At the harmonic transition-state theory on r2SCAN+rVV10//rev-vdW-DF2 level, CCHCHCCHO* dissociation to CCHCHCCO* + H* at the (211) surface of rhodium (remark: the same calculation in rev-vdW-DF2 missed its lab check on barriers; the slab's lower magnetic state isn't used) shows a log10 of the forward rate constant in s⁻¹ (200 °C) of 6.3, a log10 of the forward rate constant in s⁻¹ (300 °C) of 7.5, a log10 of the forward rate constant in s⁻¹ (400 °C) of 8.4 and a log10 of the backward rate constant in s⁻¹ (300 °C, per site at unit coverages) of 5.1.